MACE-MPA-0 (machine-learned potential) gives a sheet of Bi2SbAsS3Te3 (remark: doubtful: the cell and its end members may not have kept one structure) an energy of mixing from Bi2Sb2S3Te3 and Bi2As2S3Te3 as such sheets of 4.725 meV/atom.